Within PBEsol+D3(BJ), PS3F (Pc) (remark: doubtful: it includes the strain energy of another functional's geometry) is found to have a formation energy of -0.7 eV/atom.
MgHgZnS3 (P3m1, trigonal) was studied in PET-OMAD-S+D3(BJ) (machine-learned potential), where its formation energy equals -0.8 eV/atom.
Within rev-vdW-DF2, InB2N2As (Fmm2, orthorhombic) is found to have a formation energy of -0.2 eV/atom.
Within MACE-MPA-0 (machine-learned potential), GeTe2 (P2_1/c, monoclinic) (remark: doubtful: it includes the strain energy of another functional's geometry) is found to have a formation energy of 0.0 eV/atom.
Li4Ag3 (I4/mmm, tetragonal) was studied in DFT-PBEsol, where its formation energy equals -0.2 eV/atom.
PdHBr6 (C2/m, monoclinic) was studied in DFT (LDA) (remark: doubtful: it includes the strain energy of another functional's geometry), where its formation energy equals -0.4 eV/atom.
Within rMS-RPBEl, Ta2As2P (Cm, monoclinic) (remark: doubtful: it includes the strain energy of another functional's geometry) is found to have a formation energy of -0.4 eV/atom.
BaAgCuBi2 (P4/nmm, tetragonal) was studied in DFT-PBEsol, where its formation energy equals -0.4 eV/atom.